First-principles data

Sr₂AsBr (R-3m) / r2SCAN+rVV10 / V/N: 32.5 Å³/atom
Li₂AgSn₂ (I4₁/amd) / r2SCAN meta-GGA / total magnetic moment per atom: 0.00 Bohr magnetons per atom
MnCr₂O₅ (C2/c) / r2SCAN+U / V/N: 9.8 Å³/atom
Cs₃TlCl₆ (R-3c) / DD-RSH-CAM with spin-orbit coupling / calculated E_gap: 6.00 eV
NiAlSi (I4/mmm), non-spin-polarized / r2SCAN meta-GGA / V/N: 13.8 Å³/atom
Mn₂TlAsTe (P4/nmm) / HSE06 hybrid DFT / calculated Eg^dir: 0.54 eV
YPtAs (P6₃mc) / DFT (PBEsol) / calculated density: 10.09 g/cm³ / N(EF): 0.24 per eV per atom
Ru₂TaSn (Fm-3m) / DFT (PBE) / total magnetic moment per atom: 0.13 Bohr magnetons per atom
Gd₃Bi (Pm-3m) / r2SCAN meta-GGA / V/N: 30.3 Å³/atom
RhSiTe₃ (R-3) / HSE06 hybrid DFT / calculated E_gap: 0.83 eV
PdF2 (Pbca) / r2SCAN linear response / magnon band width W_mag (linear-response method): 153 meV / Curie-Weiss temperature from linear response: -470 K / spin-wave velocity vsw from linear-response theory: 60.2 km s⁻¹
Mn₃OF₄ (C2/c) / r2SCAN+U / highest magnetic moment on any atom: 4.16 Bohr magnetons / volume magnetization μ0M: 0.00 T / energy gain of the FM state over the most stable alternative spin configuration: -44 meV per magnetic atom
SrNiF₄ (Cmc2₁) / r2SCAN meta-GGA / highest magnetic moment on any atom: 1.69 Bohr magnetons / volume magnetization μ0M: 0.00 T / energy gain of the FM state over the most stable alternative spin configuration: -48 meV per magnetic atom
CoTiAs2O6 (I-42d) / HSE06 hybrid DFT / formation energy from the elements: -1.86 eV atom⁻¹
Ni2Be2Cd (I4/mmm), no spin / r2SCAN meta-GGA / formation energy from the elements: -0.14 eV atom⁻¹
V₂FeOs (Fm-3m) / r2SCAN meta-GGA / calculated density: 11.15 g/cm³ / cohesive energy: 5.78 eV atom⁻¹ / N(EF): 0.456 per eV per atom